When the recoil ejection of Br from the surface of initially bare Ge(100), with buckled dimers (p(2×2)), then modified (added Br: 4.7 per nm²) (kick along the outward normal to the Br atom, which has 1 Br-Ge bond to the surface and is outermost, 1.28 nm² cell at 0 K, one trajectory after a recoil of 3.774 eV) is calculated with r²SCAN molecular dynamics, the force pulling the Br atom back toward the surface at 17.5 fs is 2.08 eV/Å, the force pulling the Br atom back toward the surface at 39.27 fs is 1.78 eV/Å, the force pulling the Br atom back toward the surface at 66.81 fs is 1.30 eV/Å, the force pulling the Br atom back toward the surface at 101.7 fs is 0.55 eV/Å and the force pulling the Br atom back toward the surface at 137.7 fs is 0.27 eV/Å. We ran ωB97M-V/C-PCM//B3LYP-D4 on HO2⁻-mediated Ge–Ge bond oxidation of the Ge model cluster GeH2(GeH3)–GeH3 in water (1 further explicit water, etchant at 1 mol/L, one-step oxidation) (remark: this method missed its lab check; the change with temperature is unreliable; with so few waters the barrier may be far off; ωB97M-V's barriers for Ge and SiGe are far above those from measured etch rates) and found that its log10(k_Eyring/s⁻¹) per bond at 80 °C with 1 mol/L etchant is -2.3. When a Si dangling bond (backed by three O) near the interface of SiO2 on Si0.5Ge0.5(001) strained to Si (3.6 Å into the amorphous SiO2 from interface 2, total charge 0, reaction: Si-H + HF → Si-F + H2) is calculated with r²SCAN+rVV10 (remark: one path at one site in one model; the reactants have a lower arrangement; not checked against measurements), the ΔE_IS relative to a lone neutral passivated DB and HF gas is -0.17 eV. We ran r²SCAN on In on Ga's site next to Zn on Ga's site in wurtzite GaN (P63mc) (net spin 1 μB at charge 0 and 0 μB at charge -1) (remark: such energies were too low in their lab check) and found that its vertical transition energy for radiative electron capture, initial charge state 0 is 1.96 eV, its E_abs for electron photoemission to the conduction band from q = -1 (vertical) is 2.33 eV and its vertical hole photoionization energy of the defect in charge state 0 is 0.41 eV. We ran r²SCAN+rVV10//rev-vdW-DF2 on the reaction Al(CH3)3* → Al(CH3)2* + CH3* on Al/Rh-terminated RhAl(110) precovered with 3.0 CH2CHCH2 per nm² (1.01 nm² cell) (remark: this method puts whole depositions too far uphill) and found that its energy of reaction with all species adsorbed separately is -0.43 eV. We ran HSE06-D3(BJ)//r²SCAN+rVV10 with a ωB97M-V cluster correction on the etch step (*N)2(*NH)Si(SH) + HF(g) + H2O(g) → (*N)2SiF(SH) + *NH2 + H2O(g) (HF breaking the Si-N back bond (to *NH), with H2O as the proton's relay) on (0001) surface of β-Si3N4 terminated by NH2 (6.0 nm⁻²) and NH (6.0 nm⁻²) (1.50 nm² cell) (remark: not checked against measurements; the path runs on past a lower adduct) and found that its E_rxn (non-interacting products minus non-interacting reactants) is 1.41 eV, its E(adsorbed products) − E(separated reactants) is 0.86 eV and its energy required to desorb the volatile reaction product is 0.54 eV. When Cs adatom on free-standing 1L 1H-MoSe2 with a V_Mo + 3V_Se defect complex of adjacent sites, cut from the upper face (at the transition state for passing through) is calculated with r²SCAN+rVV10, the Δz from the sheet mid-plane (positive upward) is -0.35 Å, the net atomic charge of Cs from Bader analysis is 0.66 e, the local magnetic moment on the Cs atom from Hirshfeld partitioning is 0.05 Bohr magnetons, the total magnetic moment is 1 Bohr magnetons, the shortest Cs-Se distance is 3.06 Å and the shortest Cs-Mo distance is 3.23 Å. We ran harmonic transition-state theory on r²SCAN+rVV10//rev-vdW-DF2 on the elementary step *Si3H8 → *SiH3SiH2SiH2 + *H on Si-terminated C54-TiSi2(111) in the presence of 3.7 preadsorbed N(CH3)2 per nm² (1.36 nm² cell) (remark: the same calculation in rev-vdW-DF2 missed its lab check on clean surfaces' barriers; an adsorbed state may be short-lived; it may split as it lands; the surface itself rearranges; the layer rearranges into a higher form than its reference, and a lower one may exist) and found that its log10 of the forward rate constant in s⁻¹ at 200 °C is 0.9, its log10 of the forward rate constant in s⁻¹ at 300 °C is 2.6 and its log10 of the forward rate constant in s⁻¹ at 400 °C is 3.7.